Calculated properties

r²SCAN gives crystalline Ta3Mo on top of HfO2, interfacial oxygen 7 nm⁻² (remark: a learned potential made the glass; this method failed its lab check) an effective work function of 3.829 eV.
r2SCAN+rVV10 predicts that F-43m AlAs(110) on P-4m2 AlInAs2(100) [zincblende (110)], fit 3 has a work of separation of 1.06 J/m², a shortest distance across of 2.45 Å and an interface dipole of -0.01 eV.
r2SCAN+rVV10 predicts that orthorhombic Si2CN4(100) on a sillenite-type Bi12SiO20(100) substrate has a work of separation of 1.50 J/m² and a shortest distance across of 1.64 Å.
r²SCAN predicts that Ir2P on SiGe(001) has an interface energy of 0.09 J/m².
r2SCAN+rVV10 gives tetragonal HfH2(101) on a tetragonal KInTe2(100) substrate (remark: this method failed a lab check: work of separation) a work of separation of 0.67 J/m².
r2SCAN+rVV10 predicts that Fm-3m PbS(100) on Pnma GaO2H(100) has a work of separation of 0.34 J/m², a shortest distance across of 3.05 Å and an interface dipole of 0.02 eV.
r2SCAN+rVV10 gives the CuAl2-type Ni2B(101)–In(101) interface a spacing of 1.69 Å.
r2SCAN+rVV10 predicts that Cmcm Y3Ge4(001) on Pm-3m MgPd(110) has a work of separation of 2.03 J/m², a shortest distance across of 2.53 Å and a contact potential of -0.22 eV.
r2SCAN+rVV10 predicts that orthorhombic CoB(210) on a cubic Mg2Sn(110) substrate has a shortest distance across of 2.31 Å and an interface dipole of 1.52 eV.
r2SCAN with HSE06 band edges predicts that AlGaN2(000-1) with a ScPd overlayer (remark: this method failed its lab check) has an electron barrier of 1.60 eV and a hole barrier of 2.58 eV.
r2SCAN+rVV10 with HSE06 band edges gives TiO2(112) [I41/amd] with a cubic GaP(100) overlayer a valence offset (film less substrate) of 2.57 eV and a conduction offset (film less substrate) of 1.19 eV.
r2SCAN+rVV10 predicts that the scheelite-type BaWO4(001)–Tl(0001) interface has a spacing of 2.86 Å.